HSE run on PtAl3 (P63/mmc) finished: atomic volume = 15.8 Å³/atom